bare Ru(0001), surface Ru atom (bonded to H and 9 Ru, and to Si of the adsorbate; 0.1 Å above the adsorbate-free surface's top heavy atom; one of 3 alike) beside the adsorbed product of the step SiH3* → SiH2* + H* (earlier: SiH4 dissociates at its bond to H), coverage 0.99 per nm²; r2SCAN+rVV10 (remark: the product may have lower forms); Ru–H bond length: 1.80 Å; lower end of the Ru–Ru bond-length range: 2.62 Å; longest Ru-Ru bond distance: 2.80 Å; Ru–Si bond length to the adsorbate: 2.34 Å